With PBEsol+DMFT, we obtain for MnFeIn2 [Fm-3m] a largest local d moment surviving at long times in the paramagnet of 3.348 μB and a largest instantaneous d-electron local moment of 3.512 μB.
Calculations on CoGe [Pnma] with r2SCAN-L yield a density of states N(E) averaged over approximately EF ± 0.4 eV of 0.851 states/eV per atom.
Calculations on In3SbTe2 [Immm] (pressure: 2 GPa) with HISS+SOC yield a theoretical electronic band gap of 0.0 eV.
With PET-OMat-S (machine-learned potential), we obtain for GeLa2Ni2Si [P-6m2] a minimum optical phonon frequency ω_min at the Γ point (imaginary modes negative) of 71.04 1/cm.
Calculations on GaSbTi6 [Pm-3] with LAK yield a density of states N(E) averaged over approximately EF ± 0.2 eV of 1.439 states/eV per atom.
Calculations on Ca2PdZn3 [R-3m] with GGA-PBEsol (remark: without LO-TO splitting) yield a top zone-centre optical mode of 206 1/cm.
Calculations on Ag2CdO4 [I4_1/a] with evGW@r2SCAN yield a theoretical minimum direct band gap of 2.168 eV.
Calculations on Ag5Al [P4/mmm] (-0.75% [100] uniaxial strain) with EAM (force field) yield a minimum optical phonon frequency ω_min at the Γ point (imaginary modes negative) of 50.88 1/cm.
Calculations on Ge3LaPt [I4mm] with MACE-MPA-0 (machine-learned potential) yield a ΔEf of -0.8 eV per atom.
Calculations on AlCLaO [P6_3mc] with vdW-DF2 (remark: doubtful) yield a directional harmonic mean hole mass ⟨1/mh*⟩⁻¹ of 1.553 m_e.
With GGA-PBEsol, we obtain for CsNaSeF6 [P312] a directional harmonic mean hole mass ⟨1/mh*⟩⁻¹ of 4.885 m_e, a polycrystalline shear modulus in the Voigt-Reuss-Hill approximation of 7.63 GPa, a Young's modulus E in the Hill approximation of 20.31 GPa, a C11 of 32.78 GPa and a C12 of 18.68 GPa.
With HSE06+D3(BJ), we obtain for NiTe [R-3m] (-2% [1-100] uniaxial strain) a theoretical electronic band gap of 0.0 eV.